Computed values

At the r2SCAN meta-GGA level, polar orthorhombic Hf₀.₅Zr₀.₅O₂ (space group Pca2_1) with 12.5% of the cations replaced by Al and 12.5% by Nb (no applied stress, random alloy modelled by one Hf₁₂Zr₁₂Al₄Nb₄O₆₄ SQS, single-domain, axis convention: 1 the longest axis, 3 parallel to P on the fluorite-referenced branch) (remark: not checked against measurements) shows a piezoelectric constant e31 of -6.58 C/m², a piezoelectric constant e32 of -3.78 C/m², a piezoelectric constant e15 of -0.83 C/m² and a piezoelectric constant e24 of 0.23 C/m².
According to r2SCAN meta-GGA, a self-supporting film (orientation (111), thickness 1.11 nm) of Ir [Fm-3m, cubic] (5-atomic-layer slab, ordered H adsorption on the top side at a coverage of 7.8 × 10¹⁴ atoms/cm², conduction along [1-21] at 300 K) (remark: not checked against measurements; for the clean film: its moments are unsure) has a ratio to the clean film's ballistic conductance (along the same crystal direction) of 0.836.
At the HSE06 (partly with r²SCAN force constants) + T-matrix and Boltzmann transport level, Br incorporated on the N sublattice (BrN) in AlN (+2 charge state, excluding phonon scattering by free carriers, isotropic average) (remark: the same calculation in r2SCAN missed its lab check on dopants that give free carriers; the defect's scattering is probably a little low) shows a lattice thermal conductivity at 300 K (1e17 defects/cm³) of 338 W/(m K), a lattice thermal conductivity at 300 K (1e18 defects/cm³) of 325 W/(m K), a lattice thermal conductivity at 300 K (1e19 defects/cm³) of 258 W/(m K), a lattice thermal conductivity at 300 K (1e20 defects/cm³) of 125 W/(m K) and a lattice thermal conductivity at 300 K (1e21 defects/cm³) of 41.6 W/(m K).
According to binary-encounter-Bethe (BEB) theory on Hartree-Fock orbitals with an ωB97M-V threshold, gaseous IrBr (name: iridium monobromide) (remark: not checked against measurements; Hartree-Fock's electronic state may differ from DFT's) has an electron-impact ionization rate coefficient (Maxwellian electrons, kT = 2 eV) of 4.7e-16 m³/s, an electron-impact ionization rate coefficient (Maxwellian electrons, kT = 3 eV) of 3.4e-15 m³/s, an electron-impact ionization rate coefficient (Maxwellian electrons, kT = 5 eV) of 1.9e-14 m³/s and an electron-impact ionization rate coefficient (Maxwellian electrons, kT = 10 eV) of 8.6e-14 m³/s.
At the r²SCAN+rVV10 level, the reaction SiHSiH3(g) + H* → SiH2(SiH3)* (insertion in a surface bond) at a surface Si atom on H-terminated Si(001)-(2×1) (periodic surface cell, 2.36 nm²) (remark: not checked against measurements; no saddle was found) shows an activation barrier (from the start of the path) of 0.00 eV.
According to r2SCAN meta-GGA, a vacant Zr site (VZr) in ordered Hf₀.₅Zr₀.₅O₂ [Pc, monoclinic] (spin state with total moment 0 μB for defect charge -2 and 1 μB for defect charge -3, metastable form of the defect at charge -3) (remark: one charge is never the lowest (negative U); one vibration describes it poorly; from an extrapolated curve; such values missed their lab check) has a Huang Rhys factor (charge -2, from the geometry of charge -3) of 22 and a Huang Rhys factor (charge -3, from the geometry of charge -2) of 87.
At the HSE06//r²SCAN+rVV10 level, anatase TiO₂(101) following replacement of oxygen by fluorine on the bare surface, 5.2 O/nm² removed and 2 F added per O (1.16 nm^2 surface supercell) shows a shift of the vacuum level from the unmodified surface (against the potential deep in the slab) of 2.05 eV.
According to r2SCAN meta-GGA, NaGe₆As₆ [C2/m, monoclinic] (r2SCAN-relaxed structure, b < c < a) has a mean Fermi velocity of 4.67 ×10⁵ m/s.
At the r2SCAN meta-GGA level, an In atom (with a share of the trapped electrons; neighbours O at 2.15, 2.17, 2.51 and 2.52 Å; nearest metal In at 3.09 Å; 1.71 Å from the defect) at an O vacancy (charge 0; the missing O was bonded to 3 In; nearest metals In at 1.7 Å, In at 2.1 Å, In at 2.3 Å, In at 3.3 Å and In at 4.0 Å) in amorphous In2O3 (remark: such values missed their lab check, which had only other elements; a learned potential made the glass; the structure isn't a minimum in HSE06; it may ionize in a larger cell; the sign means little, as η is near 1) shows a quadrupole coupling C_Q of ¹¹⁵In of -267 MHz and a field-gradient asymmetry η of 0.92.
At the r²SCAN-D4//PBE0-D3(BJ) level, the gas-phase reaction SiEt2 → SiEt + Et shows a bond dissociation enthalpy at 298 K of 267.1 kJ/mol.
At the HSE06 hybrid DFT level, the vacancy–H complex (Va_Si–Hᵢ) in sinoite (Si₂N₂O) (charge -2, spin 1/2, about C1 symmetry, nucleus: Si with 3 N at 1.63 to 1.77 Å and 1 O at 1.67 Å, 4.58 Å from the atom with the most spin) (remark: the isotropic part lacks core polarization) shows a principal ²⁹Si hyperfine value (smallest in size) of -5.95 MHz, a principal ²⁹Si hyperfine value (middle in size) of -6.11 MHz and a principal ²⁹Si hyperfine value (largest in size) of -8.57 MHz.
At the LAK on r²SCAN geometries level, a Ga atom (bonded to 4 O; 3.43 Å from the defect) at an O vacancy (charge +2; the missing O was bonded to 1 In, 1 Ga and 1 Zn; nearest metals Zn at 2.4 Å, In at 2.9 Å, Ga at 3.2 Å, Ga at 3.3 Å and Ga at 3.4 Å) in amorphous In-Ga-Zn oxide (In:Ga:Zn = 1:3:2) (remark: such values missed their lab check; a learned potential made the glass) shows a quadrupole coupling C_Q of ⁷¹Ga of -13.4 MHz.
At the CCSD(T)//ωB97X-D3(BJ) level, gaseous SiH2Et (name: ethyldihydridosilicon) (remark: not checked against measurements) shows a vertical ionization energy of 8.05 eV, an adiabatic ionization energy of 7.09 eV, a vertical electron affinity of 0.69 eV and an anion vertical detachment energy of 1.70 eV.
At the r²SCAN+rVV10//rev-vdW-DF2 level, the (110) face of NiSi [Pnma, orthorhombic] (outer planes as cut: Si/Ni2/Si/Si at depths of 0.0/0.5/1.0/1.4 Å, axes: 5.2 × 3.4 × 5.6 Å) (remark: not checked against measurements) shows a work function of 4.81 eV. When NiSi (Pnma) is measured, the work function is 4.82 eV.
At the harmonic transition-state theory on RPBE//rev-vdW-DF2 level, the reaction HMe-amd* → Me-amd* + H* on Al-terminated RuAl(100) (HMe-amd: N,N'-dimethylacetamidine, Me-amd: N,N'-dimethylacetamidinate) shows a log10 of the forward rate constant in s⁻¹ (200 °C) of 8.0, a log10 of the forward rate constant in s⁻¹ (300 °C) of 9.1, a log10 of the forward rate constant in s⁻¹ (400 °C) of 9.9, a log10 of the backward rate constant in s⁻¹ (300 °C, per site at unit coverages) of -2.0 and a log10 of the reaction probability per collision from the gas (300 °C) of -5.2.
At the r²SCAN+rVV10 level, atomic F adsorbed on α-cristobalite SiO2(101) with 4.9 Si-H per nm² (coverage 0.61 per nm², reacted: on 1 Si, H came loose from the slab, and in the surface 1 Si-H bond opened) (remark: not checked against measurements; other products may be lower) shows a reactive adsorption energy from the gas (negative if exothermic) of -2.95 eV.
According to r²SCAN with HSE06 band edges, Al incorporated on the Si sublattice (AlSi) in β-Si₃N₄ (remark: this method missed its lab check on levels) has a zero phonon line (electron capture at charge 0) of 4.89 eV, a relaxation energy (electron capture at charge 0) of 0.58 eV, a mean phonon energy (electron capture at charge 0) of 91 meV, a lower bound on the Huang Rhys factor (electron capture at charge 0) of 6.4, a classical barrier to nonradiative capture (electron capture at charge 0) of 8.03 eV and an emission width at 300 K (electron capture at charge 0) of 0.56 eV.
According to CCSD(T)//ωB97X-D3(BJ), gaseous TiCl4 (name: titanium tetrachloride) has a vertical ionization energy of 11.81 eV.
At the r2SCAN meta-GGA level, H interstitial near the m-HfO₂(001)/a-SiO₂ interface (d = 1.5 Å from interface 1 into a-SiO₂, bonding: 1 O (q = +1), 1 Hf + 1 Si (q = -1)) (remark: one site in one model; a metastable level in HSE06; the H stays a proton, with its electrons on the stack's own atoms; the same calculation in HSE06 missed its lab check) shows a transition level above valence band of monoclinic HfO2 (+1/0) of 4.40 eV and a transition level above valence band of monoclinic HfO2 (0/-1) of 1.99 eV.
At the DFT (PBEsol) level, (Mg, Zr)-codoped w-GaN with Mg on 8.33% and Zr on 8.33% of cation sites ((0001) film, 0% epitaxial strain, one Ga₄₀Mg₄Zr₄N₄₈ SQS supercell) (remark: not checked against measurements) shows a static permittivity perpendicular to c (at fixed strain) of 10.77 and a static permittivity along c (at fixed strain) of 13.15.
At the HSE06 (relaxed in HSE06) level, a V_O filled by one H in amorphous In-Ga-O, In:Ga = 1:5 (remark: a learned potential made the glass; not checked against measurements; leaves out levels buried in the valence band; some of its traps are shallow in r2SCAN, and may ionise in a larger cell) shows a standard deviation over sites of the filled Kohn-Sham defect level (charge -1) of 0.35 eV.
At the TASK level, hydrogen interstitial near the heterointerface of an amorphous HfO₂ film on amorphous InGaZn₄O₇ (d = 1.1 Å from interface 1 into a-HfO₂, bonding: 1 O (q = +1), 1 Hf + 1 Zn (q = -1)) (remark: one site in one model; one charge is only metastable; its depth differs with its charge; the same calculation in HSE06 missed its lab check) shows a transition level above valence band of amorphous InGaZn4O7 (+1/-1) of 2.43 eV.
According to DFT (PBEsol), polar orthorhombic HfO₂ (space group 29) with a cation-site Si fraction of 6.25% (film orientation (001), biaxial strain -1%, one Hf₃₀Si₂O₆₄ SQS, switching path: uniform, polar ↔ spacer layer swap) (remark: the same calculation in r2SCAN+rVV10 missed its lab check; real films switch at far lower fields) has an intrinsic coercive field from the path's steepest slope (forward) of 9.7 MV/cm and an intrinsic coercive field from the path's steepest slope (backward) of 10.2 MV/cm.
At the HSE06 hybrid DFT level, Nb incorporated on the Hf sublattice (NbHf) in monoclinic HfO₂ [P2₁/c, monoclinic] (overall spin moment 0 μB when the defect charge is +1, 1 μB when it is 0) (remark: such values missed their lab check) shows a relaxation energy (charge +1, from the geometry of charge 0) of 0.92 eV, a Huang Rhys factor (charge +1, from the geometry of charge 0) of 15, an effective phonon energy (charge +1, along the +1/0 configuration coordinate) of 55 meV, a relaxation energy (charge 0, from the geometry of charge +1) of 0.93 eV, a Huang Rhys factor (charge 0, from the geometry of charge +1) of 16 and an effective phonon energy (charge 0, along the +1/0 configuration coordinate) of 53 meV.